Simulation summary

With ωB97M-V without VV10//ωB97X-D3(BJ), we obtain for gaseous SnH(NMe2) (name: (dimethylamido)hydridotin) (remark: not checked against measurements) an orientationally averaged static electronic polarizability of 12.4 Å^3. With ωB97M-V without VV10//ωB97X-D3(BJ), we obtain for gaseous ZrF3Cl (name: chlorotrifluorozirconium) (remark: not checked against measurements) an orientationally averaged static electronic polarizability of 7.44 Å^3. Calculations on gaseous BMeBr (name: bromo(methyl)boron) with ωB97M-V without VV10//ωB97X-D3(BJ) (remark: not checked against measurements) yield an orientationally averaged static electronic polarizability of 7.89 Å^3. With ωB97M-V without VV10//ωB97X-D3(BJ), we obtain for gaseous SnCl3 (name: tin trichloride) (remark: not checked against measurements) an orientationally averaged static electronic polarizability of 12.6 Å^3. Calculations on gaseous Si(NCO)4 (name: tetrakis(isocyanato)silane) with ωB97M-V without VV10//ωB97X-D3(BJ) (remark: not checked against measurements) yield an orientationally averaged static electronic polarizability of 15.8 Å^3. With ωB97M-V without VV10//ωB97X-D3(BJ), we obtain for gaseous Bi(OH) (name: hydroxobismuth) (remark: not checked against measurements) an orientationally averaged static electronic polarizability of 7.88 Å^3. Calculations on gaseous Al(EtCp)Me2 (name: (ethylcyclopentadienyl)dimethylaluminium) with ωB97M-V without VV10//ωB97X-D3(BJ) (remark: not checked against measurements) yield an orientationally averaged static electronic polarizability of 18.9 Å^3. Calculations on gaseous InMe2 (name: dimethylindium) with ωB97M-V without VV10//ωB97X-D3(BJ) (remark: not checked against measurements) yield an orientationally averaged static electronic polarizability of 11.7 Å^3. With ωB97M-V without VV10//ωB97X-D3(BJ), we obtain for gaseous SnMe2F2 (name: difluorodimethyltin) (remark: not checked against measurements) an orientationally averaged static electronic polarizability of 9.23 Å^3. With ωB97M-V without VV10//ωB97X-D3(BJ), we obtain for gaseous AlCl2(OCH2CF3) (name: dichloro(2,2,2-trifluoroethoxo)aluminium) (remark: not checked against measurements) an orientationally averaged static electronic polarizability of 11.6 Å^3. Calculations on gaseous CoO (name: cobalt monoxide) with ωB97M-V without VV10//ωB97X-D3(BJ) (remark: not checked against measurements) yield an orientationally averaged static electronic polarizability of 6.81 Å^3. Calculations on gaseous OsOF (name: fluorooxoosmium) with ωB97M-V without VV10//ωB97X-D3(BJ) (remark: not checked against measurements) yield an orientationally averaged static electronic polarizability of 5.87 Å^3.